orthorhombic Zn<sub>2</sub>BeSe<sub>3</sub> (Cmc2<sub>1</sub>, No. 36), substitutional Sb on the Se site; r2SCAN, against HSE06's band edges; ionisation energy E<sub>A</sub> of the antimony acceptor measured from the valence-band edge: 1.33 eV; energy separation between the deepest defect level and the nearest band edge: 1.33 eV